Within DFT-r2SCAN, a neutral Sn interstitial in SnSi2Ge3 (space group Cc) (36-atom cell, from the pure elements) (remark: doubtful) is found to have an E_form of 4.40 eV. Within DFT-r2SCAN, neutral H in an interstitial position in In3Pd2PtY3 (space group P31m) (27-atom supercell, elemental reference states) is found to have an E_form of -0.50 eV. Within DFT-PBEsol, a neutral Pt-on-Zr antisite defect in Ga2PtZr (space group Pnma) (32-atom supercell, elemental reference states) is found to have an E_form of 2.39 eV. Within DFT-PBEsol, a neutral O vacancy defect (site 3 of 3) in Eu2SO6 (space group C2/c) (36-atom supercell, elemental reference states) is found to have an E_form of 2.01 eV. Within MACE-MPA-0 (machine-learned potential), a neutral Sc-on-Ag antisite in ScZrIrAg (space group F-43m) (32-atom cell, from the pure elements) is found to have an E_form of 0.49 eV. A neutral Pt vacancy defect in Pt2YLa2 (space group P4/mbm) (30-atom supercell, elemental reference states) was studied in DFT-r2SCAN, where its E_form equals 2.79 eV. Within DFT-PBEsol, a neutral Pd vacancy (site 5 of 7) in Pd13In3 (space group Amm2) (32-atom cell, Pd-rich) is found to have an E_form of 1.43 eV. A neutral Zr vacancy (site 1 of 2) in HfZr2PtTe8 (space group P3m1) (36-atom cell, from the pure elements) was studied in rVV10, where its E_form equals 4.10 eV. Within PET-OMat-S (machine-learned potential), a neutral Au vacancy defect in Zn2Au2Ba3P4 (space group P-3m1) (33-atom supercell, elemental reference states) is found to have an E_form of 0.75 eV. Within DFT-PBEsol, a neutral Ru-on-Y antisite defect (8-fold site) in NiRu2Y3 (space group P4/mmm) (24-atom supercell, elemental reference states) (remark: doubtful: a label or description may not fit the structure that was computed) is found to have an E_form of 2.29 eV. Within rVV10, a neutral Se vacancy defect (site 4 of 6) in MoZrPdSe6 (space group Cm) (27-atom supercell, elemental reference states) is found to have an E_form of 0.97 eV. Within OFR2, a neutral Nb-on-Ru antisite (next to 1 Nb, 3 Ta and 4 Ti) in Ti3Ta2NbRu6 (space group P-3m1) (36-atom cell, from the pure elements) (remark: doubtful: it includes the strain energy of another functional's geometry) is found to have an E_form of -0.12 eV. Within DFT-r2SCAN, a neutral Rh vacancy defect in RhCr2N (space group P-6m2) (36-atom supercell, elemental reference states) is found to have an E_form of 3.19 eV. Within SOGGA11, a neutral Ga vacancy defect in L21 GaCo2Hf (32-atom supercell, elemental reference states) is found to have an E_form of 3.03 eV. A neutral P-on-As antisite defect in Al3PAsSb (space group C222) (72-atom supercell, elemental reference states) was studied in SevenNet-l3i5 (machine-learned potential), where its E_form equals -0.20 eV. Within r2SCAN+D3(BJ)-ATM, a neutral Zn vacancy defect (next to 3 S and 1 Se) in Zn2Hg2S3Se (space group Pm) (32-atom supercell, elemental reference states) (remark: doubtful: it includes the strain energy of another functional's geometry) is found to have an E_form of 3.75 eV. A neutral Sc vacancy defect in Ga10NiCoSc2 (space group P4/mmm) (28-atom supercell, elemental reference states) was studied in DFT (LDA) (remark: doubtful: it includes the strain energy of another functional's geometry), where its E_form equals 2.80 eV. A neutral O vacancy defect (next to 2 Nb and 1 V) in NbVO4 (space group Pmma) (24-atom supercell, elemental reference states) was studied in DFT-HSE06 (remark: doubtful: it includes the strain energy of another functional's geometry), where its E_form equals 5.47 eV. A neutral Rh-on-La antisite in La2Rh3Au (space group R-3m) (24-atom cell, from the pure elements) was studied in MACE-MPA-0 (machine-learned potential), where its E_form equals 2.24 eV. Within DFT (LDA), a neutral As vacancy defect (site 2 of 2) in BiY4As2Se (space group P2/m) (32-atom supercell, elemental reference states) (remark: doubtful: it includes the strain energy of another functional's geometry) is found to have an E_form of 4.26 eV. Neutral Cu in an interstitial position in NdSeF (space group P4/nmm) (24-atom supercell, elemental reference states) was studied in DFT-PBEsol, where its E_form equals 0.61 eV. Within SCAN, a neutral Mg vacancy defect (12-fold site) in Mg2Ba (space group P63/mmc) (36-atom supercell, Ba-rich conditions) (remark: doubtful: it includes the strain energy of another functional's geometry) is found to have an E_form of 0.69 eV. A neutral Y vacancy defect in AgAuPdY (space group I-4m2) (32-atom supercell, elemental reference states) was studied in DFT-HSE06 (remark: doubtful: it includes the strain energy of another functional's geometry), where its E_form equals 2.96 eV. Within DFT-PBEsol, a neutral F interstitial in In2AlN2As (space group Imm2) (30-atom cell, from the pure elements) is found to have an E_form of -2.54 eV.